DFT results

Hf substituting for Ta in ZnTa2O6 (P42/mnm) (1 in 8) was studied in PET-OMAD-S (machine-learned potential), where its ΔE_sub equals 0.1 eV. A Ti atom occupying a Sc lattice site (TiSc) in SrScSb (I4/mmm) (1-in-10 replacement) was studied in GGA-PBEsol (remark: doubtful: the cells may be in different spin or electronic states, so their differences needn't come from the stated change), where its ΔE_sub equals 0.6 eV. A Pt atom occupying a Te lattice site (PtTe) (site 3 of 5) in Ga7Te10 (R32) (1-in-20 replacement) was studied in PET-OMat-S (machine-learned potential), where its ΔE_sub equals 0.7 eV. Within r²SCAN, a Cd atom occupying a Ga lattice site (CdGa) (site 2 of 3) in Ca2PtPd3Ga4 (C222) (1-in-12 replacement) (remark: doubtful: it includes the strain energy of another functional's geometry) is found to have a ΔE_sub of 0.6 eV.